Computed values

## trigonal YScCu₂Ga₂ [P3̄m1]
r2SCAN+D3(BJ)-ATM results
calculated band gap Eg: 0.0 eV

## Co2IrCu2Al3 [Pmm2]
MGGAC results
calculated band gap Eg: 0.0 eV

## PdAg3 [P63/mmc], (10-11) surface, 10.1 Å film
HISS results
calculated band gap Eg: 0.0 eV

## tantalum dihydride, thin (111)-oriented layer, ≈10 Å thick, H → O substitution at the outermost H sites
MS-B86bl results
calculated band gap Eg: 0.0 eV

## monoclinic CdCu₂O₃ [P2/m]
HSE06 results
calculated band gap Eg: 0.0 eV

## trigonal ScInAl₂N₄ (112̄0) [P3m1], 6.6 Å thick layer
HSEsol results
calculated band gap Eg: 2.6 eV

## monoclinic Sr₃MgIn₂ [P2/m]
PBEsol results
calculated band gap Eg: 0.0 eV

## SrBiO3 [R-3]
HSE06 results
calculated band gap Eg: 1.5 eV

## monoclinic La₂GaN₃ (001) [C2/c], 17.8 Å thick layer
r2SCAN results
calculated band gap Eg: 2.0 eV

## AlB2-type TiB2 [P6/mmm], (10-11) surface, 12.1 Å film
HSE12s results
calculated band gap Eg: 0.0 eV
experiment: bulk TiB2 (P6/mmm): band gap 0 eV (a metal, no gap)

## MoVSeTe3 [C2/m], sheet, 1 layer
r2SCAN+rVV10 results
calculated band gap Eg: 0.0 eV

## tetragonal Zr₃NbPd₂ [P4/mmm]
BEEF-vdW results
calculated band gap Eg: 0.0 eV

## W4Mo3 [C2/m]
PBEsol results
calculated band gap Eg: 0.0 eV

## monoclinic Hf₂Co₄Ga₃ (110) [C2/m], 11.1 Å thick layer
HSE06 results
calculated band gap Eg: 0.0 eV

## monoclinic Fe₂Zr₃Si₄ [C2/m]
HISS results
calculated band gap Eg: 0.0 eV

## rhombohedral Sc₄RuZnGa₂ [R3̄m]
BEEF-vdW results
calculated band gap Eg: 0.0 eV

## hexagonal TaFeGe [P6₃mc]
PBEsol results
calculated band gap Eg: 0.0 eV

## monoclinic FePtNi (001) [C2], 10.6 Å thick layer
HSE03 results
calculated band gap Eg: 0.0 eV

## tetragonal LaAg₂Al₂ (100) [I4/mmm], 6.7 Å thick layer
r2SCAN results
calculated band gap Eg: 0.0 eV

## In8Se5S3 [Cm]
HSE06+D3 results
calculated band gap Eg: 1.4 eV

## tetragonal CrTaC₂ (110) [P4/mmm], 10.8 Å thick layer
HISS results
calculated band gap Eg: 0.0 eV

## triclinic Cs₂AuCuTeSe [P1]
HSE06 results
calculated band gap Eg: 2.4 eV

## monoclinic BaGaF₅ [C2/c]
M06-SX results
calculated band gap Eg: 8.9 eV

## trigonal SrMg₂P₂O₈ (101̄1) [P3̄], 11.8 Å thick layer
HSE06 results
calculated band gap Eg: 6.0 eV